Simulation summary

BaPt2As (I-42d), -2% uniaxial strain along [110] / r²SCAN (remark: doubtful) / density of states within about 0.2 eV of the Fermi energy 0.272 states/eV per atom
TiMo$_{5}$Si$_{4}$ (P4/mmm, #123) / GGA-PBEsol / lowest zone-centre optic mode frequency (negative when imaginary) -53.53 cm⁻¹
In2AlN3 (P3m1), at 5 GPa / r²SCAN (remark: without LO-TO splitting) / maximum zone-center phonon frequency (no LO-TO splitting) 785 cm⁻¹
MgSnBr$_{6}$ (R-3, #148), -3% (0001) biaxial strain / r2SCAN+D3(BJ) / volume 27.0 Å3/atom
K$_{2}$CdThTeS$_{3}$ (Pm, #6) / r²SCAN / crystallographic density D$_{x}$ 4.523 g/cc / mean nearest-neighbour (NN) spacing 2.891 Å / unit-cell parameter a 7.615 Å / b 4.193 Å / unit-cell parameter c 7.943 Å / conventional unit-cell parameter β 110.7 °
HfSeH2 (R3m) / LDA / volume 11.3 Å3/atom
ordered MgS$_{0.6}$Se$_{0.4}$ (Cm, #8), +1.2% (001) biaxial strain / r²SCAN / unit-cell parameter a 13.72 Å / b 4.133 Å / unit-cell parameter c 9.982 Å / crystallographic density D$_{x}$ 2.569 g/cc / mean nearest-neighbour (NN) spacing 2.483 Å / minimum distance from Mg to its nearest neighbors 2.460 Å
ZnGa$_{3}$ (I4/mmm, #139) / HSE / calculated bandgap energy 0.00 eV